Calculated properties

When the NaCl-type ThGe(100)/body-centered tetragonal In(110) interface is calculated with r2SCAN+rVV10, the work of separation is 1.30 J m⁻², the shortest interatomic distance across the interface is 2.99 angstrom and the contact potential difference Φ(ThGe) − Φ(In) is -0.31 eV.
We ran HSE06 + spin-orbit coupling on Si0.5625Ge0.4375/Si0.9375Ge0.0625 on Si0.5625Ge0.4375(001) and found that its barrier height for electrons going from Si₀.₅₆₂₅Ge₀.₄₃₇₅ to Si₀.₉₃₇₅Ge₀.₀₆₂₅ is -0.334 eV, its barrier height for holes going from Si₀.₅₆₂₅Ge₀.₄₃₇₅ to Si₀.₉₃₇₅Ge₀.₀₆₂₅ is 0.204 eV, its calculated band gap Eg of Si₀.₅₆₂₅Ge₀.₄₃₇₅ is 0.981 eV and its calculated band gap Eg of Si₀.₉₃₇₅Ge₀.₀₆₂₅ is 0.852 eV.
We ran r2SCAN+rVV10 with HSE06 band edges on orthorhombic AlGaN₂(010) [wurtzite (10-10)]/tetragonal LaCuOSe(101) and found that its barrier height for holes going from AlGaN₂ to LaCuOSe is -1.81 eV and its barrier height for electrons going from LaCuOSe to AlGaN₂ is -0.04 eV.
When cubic GaSb(110)/orthorhombic CaB₂O₄(001) is calculated with r2SCAN+rVV10 with HSE06 band edges, the barrier height for holes going from GaSb to CaB₂O₄ is 4.17 eV and the barrier height for electrons going from CaB₂O₄ to GaSb is -2.44 eV.
When the Al₀.₇₅Ga₀.₂₅As₀.₂₅Sb₀.₇₅/In₀.₅₆₂₅Ga₀.₄₃₇₅As₀.₉₃₇₅Sb₀.₀₆₂₅ interface, pseudomorphic on InAs₀.₈₁₂₅P₀.₁₈₇₅(110) is calculated with HSE06 + spin-orbit coupling, the barrier height for electrons going from Al₀.₇₅Ga₀.₂₅As₀.₂₅Sb₀.₇₅ to In₀.₅₆₂₅Ga₀.₄₃₇₅As₀.₉₃₇₅Sb₀.₀₆₂₅ is -1.344 eV, the barrier height for holes going from Al₀.₇₅Ga₀.₂₅As₀.₂₅Sb₀.₇₅ to In₀.₅₆₂₅Ga₀.₄₃₇₅As₀.₉₃₇₅Sb₀.₀₆₂₅ is 0.074 eV, the calculated band gap Eg of Al₀.₇₅Ga₀.₂₅As₀.₂₅Sb₀.₇₅ is 1.461 eV and the calculated band gap Eg of In₀.₅₆₂₅Ga₀.₄₃₇₅As₀.₉₃₇₅Sb₀.₀₆₂₅ is 0.192 eV.
We ran r2SCAN+rVV10 on the tetragonal Ba₂SnO₄(001)/orthorhombic KAuO₂(010) interface and found that its work of separation is 0.41 J m⁻², its shortest interatomic distance across the interface is 2.46 angstrom and its dipole potential step across the interface is 0.58 eV.
We ran r2SCAN+rVV10 on the perovskite YScO₃(100)/cubic Cu₃TaS₄(110) interface and found that its work of separation is 1.14 J m⁻², its shortest interatomic distance across the interface is 1.80 angstrom and its dipole potential step across the interface is 0.01 eV.
When the tetragonal AlInAs₂(112) [zincblende (110)]/orthorhombic AlInN₂(100) [wurtzite (11-20)] interface is calculated with r2SCAN+rVV10, the work of separation is 1.42 J m⁻², the shortest interatomic distance across the interface is 1.86 angstrom and the dipole potential step across the interface is 0.64 eV.
When arsenic replacing silicon at the interface of C54 TiSi₂(010) on Si(001) (1.35×10¹⁴ per cm²) is calculated with r2SCAN (remark: an idealized interface; this method failed its lab check), the change in n-type Schottky barrier height (doped − undoped) is 0.00 eV.
When tetragonal HgCdTe₂(100) [zincblende (110)]/cubic InSb(110), coincidence cell 2 is calculated with r2SCAN+rVV10 (remark: not checked against measurements), the barrier height for holes going from HgCdTe₂ to InSb is -0.38 eV and the barrier height for electrons going from InSb to HgCdTe₂ is -0.22 eV.
When F-43m AlAs(110) on I-42d ZnSnP2(110), fit 4 is calculated with r2SCAN+rVV10, the work of separation is 1.09 J m⁻², the shortest interatomic distance across the interface is 2.35 angstrom and the potential energy step across the interfacial dipole layer is -0.10 eV.
We ran r2SCAN+rVV10 on Cu(001) on Sr-ended SrHfO3(101) (orthorhombic perovskite structure) and found that its separation between the metal and substrate slabs is 2.31 angstrom.
We ran r2SCAN+rVV10 on the cubic YZn(100)/orthorhombic SrHfO₃(101) interface (remark: this method failed a lab check: work of separation) and found that its work of separation is 1.87 J m⁻².
We ran r2SCAN+rVV10 with HSE06 band edges on an orthorhombic Fe₃Al₂Si₄(021) contact on cubic NaF(100) (remark: this method failed a lab check: a barrier's change between two metals on one substrate) and found that its n-type barrier height is 2.67 eV and its p-type barrier height is 6.17 eV.
When a Ru(0001) contact to h-BN monolayer is calculated with r2SCAN+rVV10, the unrelaxed interfacial cleavage energy is 0.446 J m⁻², the sheet-to-surface distance is 3.379 angstrom, the work function Φ of the contact is 5.067 eV and the VL shift on addition of the two-dimensional layer is -1.020 eV.
When Sb in place of As at the interface of AlAs on GaAs(001) (1.56×10¹⁴ per cm²) is calculated with r2SCAN, the energy difference ΔE (As site in the bulk-like region of GaAs minus main interfacial site) is 0.00 eV, the relative energy ΔE (substituting for As in GaAs atomic layer 7, main interface site = 0) is 0.00 eV, the energy relative to the main interface site (As site, third atomic layer of GaAs) is 0.00 eV, the site energy w.r.t. the main interface site (substituting for As, 1st GaAs atomic layer) is 0.16 eV, the E(As site, 2nd AlAs atomic layer) − E(main interface site) is 0.31 eV and the energy difference ΔE (As site in the bulk-like region of AlAs minus main interfacial site) is 0.31 eV.